cubic InZnCuY [F-43m, #216] by r²SCAN -> absorption of a small sphere in water (400 to 700 nm) 14 μm²/μm³, absorption of a small sphere in water (700 to 1350 nm) 5.9 μm²/μm³
tetragonal Pd2Mg4La [P4_2/mnm, #136] by r²SCAN -> absorption of a small sphere in water (400 to 700 nm) 24 μm²/μm³, absorption of a small sphere in water (700 to 1350 nm) 4.4 μm²/μm³
cubic InAuPdHf [F-43m, #216] by r²SCAN -> absorption of a small sphere in water (400 to 700 nm) 18 μm²/μm³, absorption of a small sphere in water (700 to 1350 nm) 5.8 μm²/μm³
CaCrIn5 [P4/mmm] by r²SCAN -> absorption of a small sphere in water (400 to 700 nm) 13 μm²/μm³, absorption of a small sphere in water (700 to 1350 nm) 3.6 μm²/μm³
orthorhombic BiHf5 [Cmmm, #65] by r²SCAN -> absorption of a small sphere in water (400 to 700 nm) 13 μm²/μm³, absorption of a small sphere in water (700 to 1350 nm) 5.0 μm²/μm³
La2Ir2Al [Immm] by r²SCAN -> absorption of a small sphere in water (400 to 700 nm) 13 μm²/μm³, absorption of a small sphere in water (700 to 1350 nm) 6.0 μm²/μm³
tetragonal Au4CuMg5 [P4/mmm, #123] by r²SCAN -> absorption of a small sphere in water (400 to 700 nm) 8.1 μm²/μm³, absorption of a small sphere in water (700 to 1350 nm) 2.2 μm²/μm³
orthorhombic Ni3Sb by r²SCAN -> absorption of a small sphere in water (400 to 700 nm) 23 μm²/μm³, absorption of a small sphere in water (700 to 1350 nm) 6.2 μm²/μm³
monoclinic Ga3Ca2Ge [Cm, #8] by r²SCAN -> absorption of a small sphere in water (400 to 700 nm) 11 μm²/μm³, absorption of a small sphere in water (700 to 1350 nm) 4.9 μm²/μm³
hexagonal ZnCaGe [P6_3/mmc, #194] by r²SCAN -> absorption of a small sphere in water (400 to 700 nm) 14 μm²/μm³, absorption of a small sphere in water (700 to 1350 nm) 5.3 μm²/μm³
orthorhombic ZnLa3 [Immm, #71] by r²SCAN -> absorption of a small sphere in water (400 to 700 nm) 16 μm²/μm³, absorption of a small sphere in water (700 to 1350 nm) 4.0 μm²/μm³
tetragonal Zn4Ni5 [I4/mmm, #139] by r²SCAN -> absorption of a small sphere in water (400 to 700 nm) 20 μm²/μm³, absorption of a small sphere in water (700 to 1350 nm) 3.3 μm²/μm³
cubic GaCu6O8 [Fm-3m, #225] by r²SCAN -> absorption of a small sphere in water (400 to 700 nm) 14 μm²/μm³, absorption of a small sphere in water (700 to 1350 nm) 10 μm²/μm³
YbO [Fm-3m] by r²SCAN -> absorption of a small sphere in water (400 to 700 nm) 30 μm²/μm³, absorption of a small sphere in water (700 to 1350 nm) 12 μm²/μm³
Sc3AuN [Pm-3m] by r²SCAN -> absorption of a small sphere in water (400 to 700 nm) 18 μm²/μm³, absorption of a small sphere in water (700 to 1350 nm) 7.8 μm²/μm³
orthorhombic In4Au4Ba3 [Immm, #71] by r²SCAN -> absorption of a small sphere in water (400 to 700 nm) 18 μm²/μm³, absorption of a small sphere in water (700 to 1350 nm) 6.1 μm²/μm³
orthorhombic TaTi2B [Cmcm, #63] by r²SCAN -> absorption of a small sphere in water (400 to 700 nm) 13 μm²/μm³, absorption of a small sphere in water (700 to 1350 nm) 4.2 μm²/μm³
tetragonal SnZn3Ni4 [I4/mmm, #139] by r²SCAN -> absorption of a small sphere in water (400 to 700 nm) 24 μm²/μm³, absorption of a small sphere in water (700 to 1350 nm) 7.1 μm²/μm³
tetragonal Ba2Zn4Ge3Bi [P-4m2, #115] by r²SCAN -> absorption of a small sphere in water (400 to 700 nm) 12 μm²/μm³, absorption of a small sphere in water (700 to 1350 nm) 6.2 μm²/μm³
tetragonal SnAu3Sb2 [I4/mmm, #139] by r²SCAN -> absorption of a small sphere in water (400 to 700 nm) 7.1 μm²/μm³, absorption of a small sphere in water (700 to 1350 nm) 1.6 μm²/μm³
orthorhombic AgRu5Y6 [Immm, #71] by r²SCAN -> absorption of a small sphere in water (400 to 700 nm) 20 μm²/μm³, absorption of a small sphere in water (700 to 1350 nm) 6.2 μm²/μm³
monoclinic Al2RbBr8 [C2/m, #12] by r²SCAN+rVV10 -> absorption of a small sphere in water (400 to 700 nm) 0.91 μm²/μm³, absorption of a small sphere in water (700 to 1350 nm) 17 μm²/μm³
NdPdGe2 [Cmcm] by r²SCAN -> absorption of a small sphere in water (400 to 700 nm) 17 μm²/μm³, absorption of a small sphere in water (700 to 1350 nm) 6.2 μm²/μm³
trigonal ZrInTe2 [P-3m1, #164] by r²SCAN+rVV10 -> absorption of a small sphere in water (400 to 700 nm) 14 μm²/μm³, absorption of a small sphere in water (700 to 1350 nm) 6.2 μm²/μm³
monoclinic Zn6CuPd [C2/m, #12] by r²SCAN -> absorption of a small sphere in water (400 to 700 nm) 15 μm²/μm³, absorption of a small sphere in water (700 to 1350 nm) 3.0 μm²/μm³
tetragonal BiCa4As2 [I-42d, #122] by r²SCAN+rVV10 -> absorption of a small sphere in water (400 to 700 nm) 5.7 μm²/μm³, absorption of a small sphere in water (700 to 1350 nm) 13 μm²/μm³
Ni3IrSb8 [P2/m] by r²SCAN -> absorption of a small sphere in water (400 to 700 nm) 9.7 μm²/μm³, absorption of a small sphere in water (700 to 1350 nm) 4.1 μm²/μm³
rhombohedral Pd3Mg2Sb2 [R3m, #160] by r²SCAN -> absorption of a small sphere in water (400 to 700 nm) 17 μm²/μm³, absorption of a small sphere in water (700 to 1350 nm) 13 μm²/μm³
orthorhombic PdRhTa [Cmcm, #63] by r²SCAN -> absorption of a small sphere in water (400 to 700 nm) 7.8 μm²/μm³, absorption of a small sphere in water (700 to 1350 nm) 3.5 μm²/μm³
tetragonal AgPt3Zr8 [P4/mmm, #123] by r²SCAN -> absorption of a small sphere in water (400 to 700 nm) 13 μm²/μm³, absorption of a small sphere in water (700 to 1350 nm) 4.1 μm²/μm³
hexagonal Zn3Pt2NiHf3 [P-62m, #189] by r²SCAN -> absorption of a small sphere in water (400 to 700 nm) 14 μm²/μm³, absorption of a small sphere in water (700 to 1350 nm) 5.8 μm²/μm³
orthorhombic MnCr3 [Immm, #71] by r²SCAN -> absorption of a small sphere in water (400 to 700 nm) 9.4 μm²/μm³, absorption of a small sphere in water (700 to 1350 nm) 6.5 μm²/μm³